HSE predicts that Cl$_{16}$Ge$_3$Sn$_3$ in P1 (remark: doubtful: it includes the strain energy of another functional's geometry) has a mixing enthalpy with respect to P21/c Sn$_3$Cl$_8$ and P21/c Ge$_3$Cl$_8$ of 6.912 meV per atom.